Computed values

C-type Y2O3, Si(Y)-F(O) complex, q = -2, point group C1 by PBEsol at r²SCAN's lattice (remark: the structure may be metastable in r2SCAN) => mean distance from Si to 2 O neighbours (for the defect's Si) 1.791 Å, mean distance from F to 2 Y neighbours (for the defect's F) 2.203 Å